Simulation summary

Q: What does SevenNet-l3i5 (machine-learned potential) give for rhombohedral HgCu3S3Te (R3m, rhombohedral)?
A: The lowest optical phonon at the zone centre (negative if imaginary) is 16.52 cm⁻¹.

Q: What does MACE-MPA-0 (machine-learned potential) give for cubic Mn3Pb (Fm-3m, cubic) (remark: not the ground state)?
A: The lowest optical phonon at the zone centre (negative if imaginary) is 119.6 cm⁻¹.

Task: estimate the LDA result for cubic NbRhSi (F-43m, cubic).
Answer: lowest optical phonon at the zone centre (negative if imaginary) 257.6 cm⁻¹

Q: What does PET-MAD-S 1.6 (machine-learned potential) give for Zr3C2 (P-3m1) (+1.5% biaxial strain in the (11-20) plane, other dimensions held)?
A: The lowest optical phonon at the zone centre (negative if imaginary) is 114.2 cm⁻¹.

Q: What does r²SCAN+D3(BJ) give for hexagonal palladium dioxide (P63mc, hexagonal) (biaxial ε_∥ = +1.5%, (0001) plane)?
A: The lowest optical phonon at the zone centre (negative if imaginary) is 43.57 cm⁻¹, the mean lattice thermal conductivity at 300 K is 179.2 W/(m K), the lattice thermal conductivity across the c axis at 300 K is 266.5 W/(m K) and the mean lattice thermal conductivity at 300 K with a single isotope of each element is 216.8 W/(m K).

Task: estimate the GGA-PBEsol result for In6TeS12 (R-3).
Answer: lowest optical phonon at the zone centre (negative if imaginary) 46.72 cm⁻¹

Task: estimate the GGA-PBEsol result for Ba3SrAg4S6 (Cm).
Answer: lowest optical phonon at the zone centre (negative if imaginary) 41.68 cm⁻¹

Q: What does r²SCAN give for monoclinic Ba2Cu2Cd2S5 (C2/m, monoclinic) (+2% [001] uniaxial strain)?
A: The lowest optical phonon at the zone centre (negative if imaginary) is 39.71 cm⁻¹, the mean electronic relative permittivity is 6.158 and the long-wavelength refractive index (mean over directions) is 2.482.

Q: What does HSE06 give for PtCoO2 delafossite (biaxial ε_∥ = -1.5%, (10-10) plane)?
A: The lowest optical phonon at the zone centre (negative if imaginary) is 171.4 cm⁻¹.

Task: estimate the GGA-PBEsol result for monoclinic HfRuTi2N2 (Pm, monoclinic).
Answer: lowest optical phonon at the zone centre (negative if imaginary) 63.54 cm⁻¹, electron-phonon coupling constant λ 0.761 and electrons' mean free path at 300 K 2.413 nm

Q: What does rVV10 give for rhombohedral HfSeH2 (R-3m, rhombohedral) (biaxial ε_∥ = -2%, (0001) plane)?
A: The lowest optical phonon at the zone centre (negative if imaginary) is 45.31 cm⁻¹.

Q: What does rev-vdW-DF2 give for tetragonal Hf3Se2 (I4/mmm, tetragonal)?
A: The lowest optical phonon at the zone centre (negative if imaginary) is 73.61 cm⁻¹.

Q: What does r²SCAN give for tetragonal Ta3Mo2Co (P4/mmm, tetragonal)?
A: The lowest optical phonon at the zone centre (negative if imaginary) is 63.52 cm⁻¹.

Q: What does SevenNet-l3i5 (machine-learned potential) give for YTa2Si2C (P4/mmm)?
A: The lowest optical phonon at the zone centre (negative if imaginary) is -230.0 cm⁻¹.

Task: estimate the PET-OMAD-S (machine-learned potential) result for tetragonal PbLaO2Br (I4mm, tetragonal).
Answer: lowest optical phonon at the zone centre (negative if imaginary) 57.51 cm⁻¹

Task: estimate the r²SCAN result for rhombohedral Al8As5Sb3 (R3m, rhombohedral).
Answer: lowest optical phonon at the zone centre (negative if imaginary) 32.62 cm⁻¹, mean lattice thermal conductivity at 300 K 35.34 W/(m K), lattice thermal conductivity across the c axis at 300 K 42.50 W/(m K), lattice thermal conductivity along the c axis at 300 K 21.02 W/(m K) and mean lattice thermal conductivity at 300 K with a single isotope of each element 35.81 W/(m K)

Q: What does r²SCAN+D3(BJ) give for monoclinic Sb4TeSe5 (Cm, monoclinic)?
A: The lowest optical phonon at the zone centre (negative if imaginary) is 37.73 cm⁻¹.

Q: What does GGA-PBEsol give for tetragonal Co2TiSi2 (I4/mmm, tetragonal)?
A: The lowest optical phonon at the zone centre (negative if imaginary) is 175.6 cm⁻¹, the resistivity from phonons at 300 K (in the basal plane) is 22.91 μΩ cm, the resistivity from phonons at 300 K (along c) is 9.558 μΩ cm, the electron-phonon coupling constant λ is 0.245 and the electrons' mean free path at 300 K is 7.398 nm.

Task: estimate the PET-MAD-S 1.6 (machine-learned potential) result for monoclinic In3BAs3Sb (Pm, monoclinic).
Answer: lowest optical phonon at the zone centre (negative if imaginary) 33.85 cm⁻¹

Task: estimate the GGA-PBEsol result for tetragonal Fr2AuCl5 (P4/mmm, tetragonal).
Answer: lowest optical phonon at the zone centre (negative if imaginary) 35.94 cm⁻¹

Q: What does LDA give for rhombohedral CsTlO2 (R-3m, rhombohedral) (biaxial ε_∥ = -1.5%, (0001) plane)?
A: The lowest optical phonon at the zone centre (negative if imaginary) is 53.79 cm⁻¹, the mean electronic relative permittivity is 5.518 and the long-wavelength refractive index (mean over directions) is 2.349.

Q: What does HSE06 give for Mg4Sc4ZnNi (Cmmm)?
A: The lowest optical phonon at the zone centre (negative if imaginary) is -72.17 cm⁻¹.

Task: estimate the SevenNet-l3i5 (machine-learned potential) result for orthorhombic CuPtSn8 (C222, orthorhombic).
Answer: lowest optical phonon at the zone centre (negative if imaginary) 31.55 cm⁻¹

Task: estimate the MACE-MPA-0 (machine-learned potential) result for Cu2Sb-type MnAlGe (P4/nmm) (+1% biaxial strain in the (110) plane).
Answer: lowest optical phonon at the zone centre (negative if imaginary) 119.0 cm⁻¹

Q: What does r²SCAN give for monoclinic AlIn2Se2P2 (C2/m, monoclinic)?
A: The lowest optical phonon at the zone centre (negative if imaginary) is -81.79 cm⁻¹.

Q: What does GGA-PBEsol give for trigonal MgCd2O3 (P-3m1, trigonal)?
A: The lowest optical phonon at the zone centre (negative if imaginary) is 94.24 cm⁻¹, the mean lattice thermal conductivity at 300 K is 5.516 W/(m K), the lattice thermal conductivity across the c axis at 300 K is 5.707 W/(m K), the lattice thermal conductivity along the c axis at 300 K is 5.133 W/(m K) and the mean lattice thermal conductivity at 300 K with a single isotope of each element is 5.598 W/(m K).

Task: estimate the PET-OMat-S (machine-learned potential) result for tetragonal TiIn3 (I4/mmm, tetragonal).
Answer: lowest optical phonon at the zone centre (negative if imaginary) 73.85 cm⁻¹

Q: What does GGA-PBEsol give for orthorhombic Cu2CdSiS2Te2 (Fmm2, orthorhombic)?
A: The lowest optical phonon at the zone centre (negative if imaginary) is 40.56 cm⁻¹, the mean lattice thermal conductivity at 300 K is 2.533 W/(m K) and the mean lattice thermal conductivity at 300 K with a single isotope of each element is 2.561 W/(m K).

Q: What does r²SCAN give for TiPt5 (Cmmm)?
A: The lowest optical phonon at the zone centre (negative if imaginary) is 91.78 cm⁻¹.

Q: What does GGA-PBEsol give for trigonal CaScCu2Pb2 (P-3m1, trigonal)?
A: The lowest optical phonon at the zone centre (negative if imaginary) is 58.60 cm⁻¹.

Q: What does MACE-MPA-0 (machine-learned potential) give for PdIn2 (I4/mcm)?
A: The lowest optical phonon at the zone centre (negative if imaginary) is 65.78 cm⁻¹.

Task: estimate the r²SCAN result for EuGe2-type barium disilicide (biaxial ε_∥ = +1.5%, (10-10) plane).
Answer: lowest optical phonon at the zone centre (negative if imaginary) 132.2 cm⁻¹